Computed values

Task: estimate the ωB97M-V/SMD//B3LYP-D4 result for Si–C bond cleavage by aqueous OH⁻ in the low-k organosilicate cluster model Si(OH)3-CH3 (no added explicit water, 1 mol L⁻¹ etchant, associative reaction path) (remark: this method missed its lab check; the change with temperature is unreliable; B3LYP-D4 and ωB97M-V disagree, so the saddle may be misplaced; with so few waters the barrier may be far off).
Answer: ΔG‡ at 80 °C (maximum rise in G from the reactants or any prior minimum) 112.3 kJ/mol and log10 of the Eyring rate constant per bond (s⁻¹) at 80 °C and 1 M etchant -3.7

Task: estimate the r²SCAN result for B1-phase AlN with Ga occupying 12.5% and Lu occupying 12.5% of cation sites (σ = 0, single SQS configuration, Al36Ga6Lu6N48) (remark: the same calculation in r2SCAN+rVV10 missed its lab check).
Answer: total energy relative to the wurtzite structure 408.6 meV per formula unit

Task: estimate the rev-vdW-DF2 result for parallel bilayer PbCl2 (CdI2 prototype) in the eclipsed AA stacking AbC AbC (stacking notation starts at the bottom, capitals mark anions) (remark: not checked against measurements).
Answer: interlayer distance between facing atomic planes 2.718 Å, in-plane rigid-layer mode frequency 16.1 1/cm and rigid-layer breathing mode frequency 24.6 1/cm

Task: estimate the r2SCAN+rVV10 result for the band of the antisymmetric C-H stretch of CH3 bonded to O (2 modes per cell) at the reacting site after the step O-H* + SiMe3(OMe) → O-SiMe2(OMe)* + CH4 on α-cristobalite SiO2(101) surface with 4.9 single silanol groups per nm² (in-plane cell area of 1.6 nm²) (remark: the product may have lower forms).
Answer: mean bond length ⟨r⟩ of the stretching bonds 1.093 Å and longitudinal interatomic force constant (Cartesian IFC) of the bond 30.0 eV/Å²